Computed values

r2SCAN gives BaCaPt2Sn4 [Amm2] a field gradient Vzz (Ba) of -9.12 ×10²¹ V/m², a field gradient's asymmetry (Ba) of 0.91, a quadrupole coupling size (Ba) of 52.1 MHz, a highest NQR line (Ba) of 29.4 MHz, a field gradient Vzz (Ca) of -1.68 ×10²¹ V/m² and a field gradient's asymmetry (Ca) of 0.80.